First-principles data

With GGA-PBEsol, we obtain for adsorbed atomic C on the (110) surface of NiAl [Pm-3m] (unreconstructed, with the step along [1-11], on the vicinal (5 4 -1) surface with terraces 10.5 Å wide, one C per 9.9 Å of step, with C at the step, bonded to 1 Ni of the step's edge, 1 Ni of the step's foot, 1 Al of the step's edge and 1 Al of the step's foot) (remark: not checked against measurements; on a coarse k-mesh; may be a saddle) an energy above its best site at the step of 0.22 eV.